Formula, System, Method, Remark, Result
"InN (hexagonal, P63mc) with 6.25% Ge occupancy on the In site (2.0×10²¹ cm⁻³)", "periodic array of neutral dopants, at the undoped r2SCAN lattice, no spin-orbit coupling", LAK on r2SCAN geometries, not checked against measurements, shift on doping of the lowest level into which the valence band edge splits -0.565 eV; spectral weight of the lowest level into which the valence band edge splits 8 %; shift on doping of the second-lowest level into which the valence band edge splits -0.035 eV; spectral weight of the second-lowest level into which the valence band edge splits 84 %
Si-site-doped SiGe (F-43m) with 7.3×10²⁰ O atoms per cm³ (3.12% of that sublattice), "ordered alloy, periodic array of neutral dopants, at the undoped r2SCAN lattice, site symmetry 3m, no spin-orbit coupling", DFT (r2SCAN), "not checked against measurements; another form is close in energy, and other methods may prefer it", shift on doping of the lowest level into which the valence band edge splits -0.121 eV; spectral weight of the lowest level into which the valence band edge splits 81 %; shift on doping of the second-lowest level into which the valence band edge splits 0.606 eV; spectral weight of the second-lowest level into which the valence band edge splits 9 %
"AlN (hexagonal, P63mc) with 2.78% As occupancy on the N site (1.3×10²¹ cm⁻³)", "periodic array of neutral dopants, at the undoped r2SCAN lattice, no spin-orbit coupling", HSE06 on r2SCAN geometries, not checked against measurements; the valence band edge is ill-defined, shift on doping of the lowest level into which the valence band edge splits -0.201 eV; spectral weight of the lowest level into which the valence band edge splits 76 %; shift on doping of the second-lowest level into which the valence band edge splits 0.863 eV; spectral weight of the second-lowest level into which the valence band edge splits 20 %
"chlorine-doped cubic SrTiO3 (space group Pm-3m), 4.17% O-site substitution, 2.1×10²¹ cm⁻³", "periodic array of neutral dopants, at the undoped r2SCAN lattice, no spin-orbit coupling", TASK on r2SCAN geometries, not checked against measurements; forms that distort the whole host were lower, shift on doping of the lowest level into which the valence band edge splits -0.200 eV; spectral weight of the lowest level into which the valence band edge splits 11 %; shift on doping of the second-lowest level into which the valence band edge splits -0.084 eV; spectral weight of the second-lowest level into which the valence band edge splits 51 %; shift on doping of the third-lowest level into which the valence band edge splits 0.012 eV; spectral weight of the third-lowest level into which the valence band edge splits 33 %
Te-site-doped ZnTe (F-43m) with 5.6×10²⁰ Sb atoms per cm³ (3.12% of that sublattice), "periodic array of neutral dopants, at the undoped r2SCAN+rVV10 lattice, no spin-orbit coupling", TASK on r2SCAN geometries, not checked against measurements, shift on doping of the lowest level into which the valence band edge splits -0.491 eV; spectral weight of the lowest level into which the valence band edge splits 13 %; shift on doping of the second-lowest level into which the valence band edge splits 0.161 eV; spectral weight of the second-lowest level into which the valence band edge splits 86 %
Zn2SnO4 (P4122) doped to 1.5×10²¹ cm⁻³ with Ti on the Zn sublattice (6.25% of sites), "periodic array of neutral dopants, site beside 6 O, at the undoped r2SCAN lattice, site symmetry 2, no spin-orbit coupling", DFT (r2SCAN), not checked against measurements, shift on doping of the lowest level into which the valence band edge splits (majority spin) -0.416 eV; spectral weight of the lowest level into which the valence band edge splits (majority spin) 11 %; shift on doping of the second-lowest level into which the valence band edge splits (majority spin) -0.082 eV; spectral weight of the second-lowest level into which the valence band edge splits (majority spin) 45 %; shift on doping of the third-lowest level into which the valence band edge splits (majority spin) 0.016 eV; spectral weight of the third-lowest level into which the valence band edge splits (majority spin) 29 %
"Cd-doped BP (F-43m, 3.12% of B sites substituted, 1.3×10²¹ cm⁻³)", "periodic array of neutral dopants, at the undoped r2SCAN lattice, no spin-orbit coupling", HSE06 on r2SCAN geometries, not checked against measurements; its carriers are neither clearly free nor bound; the valence band edge is ill-defined, shift on doping of the lowest level into which the valence band edge splits -0.732 eV; spectral weight of the lowest level into which the valence band edge splits 37 %; shift on doping of the second-lowest level into which the valence band edge splits 0.535 eV; spectral weight of the second-lowest level into which the valence band edge splits 58 %